DFT results

Within DFT (PBEsol), TaRuNiCu (Pmmm) (-2.4% biaxial strain in the (001) plane) is found to have a cell volume per atom of 12.7 Å3/atom. In4HgSeTe2 (P2/m) (at 4 GPa) was studied in hybrid DFT (HSE06), where its cell volume per atom equals 26.1 Å3/atom. C₆Ti₃WZr₂ (P4/mmm) was studied in DFT (r2SCAN), where its heat of formation equals -0.80 eV atom⁻¹. Hf₃S₂Se₃Te (P1) was studied in rev-vdW-DF2, where its calculated bandgap equals 0.42 eV. Within DFT (r2SCAN), Ru₂TaZr (P4/mmm) is found to have a density of electronic states g(E) within roughly 0.2 eV on either side of the Fermi level of 0.761 states/eV per atom and a mean carrier speed at the Fermi energy of 3.681 10⁵ m/s. In₂TaTi₃ (P4/mmm) was studied in hybrid DFT (HSE06), where its density of electronic states g(E) within roughly 0.2 eV on either side of the Fermi level equals 0.338 states/eV per atom. Al4NAs2P (I-4) was studied in DFT-LDA (remark: doubtful), where its hole conductivity effective mass (directional harmonic mean) equals 1.017 m_e. Within PET-MAD-S 1.6 (machine-learned potential), CaF₄Hg (P4/mmm) (1/1 SL) is found to have a lattice thermal conductivity (κ_xx + κ_yy + κ_zz)/3 at 300 K of 2.919 W/(m·K), a κ_ph(300 K) perpendicular to the c axis of 3.166 W/(m·K), a κ_L along the c axis at 300 K of 2.425 W/(m·K) and a direction-averaged lattice contribution to the thermal conductivity at 300 K with every element isotopically pure of 2.923 W/(m·K).